Calculated properties

1. Y4SiGeSe2 [Cmmm]: DFT (PBEsol) volume 24 Å³ per atom
2. MgPbSn2Se4 [P2/m]: DFT (PBEsol) volume 26 Å³ per atom
3. rhombohedral double perovskite Ba2BiTaO6, under an applied pressure of 4 GPa: hybrid DFT (HSE06) volume 15 Å³ per atom
4. WPd [P4/nmm]: hybrid DFT (HSE06) volume 15 Å³ per atom